* Zr2Ti2Te7Se, ultrathin sheet: revPBE (remark: doubtful: it includes the strain energy of another functional's geometry) E_mix (reference: ZrTiSe4 and ZrTiTe4 sheets of the same type) 0.315 meV per atom
* Zr2Ti2TeSe7, ultrathin sheet: PET-OMAD-S (machine-learned potential) E_mix (reference: ZrTiSe4 and ZrTiTe4 sheets of the same type) -4.749 meV per atom
* ZrTiTe3Se, ultrathin sheet: LDA (remark: doubtful: it includes the strain energy of another functional's geometry) E_mix (reference: ZrTiSe4 and ZrTiTe4 sheets of the same type) -1.380 meV per atom
* Zr2Ti2Te3Se5, ultrathin sheet: PBE E_mix (reference: ZrTiSe4 and ZrTiTe4 sheets of the same type) 4.258 meV per atom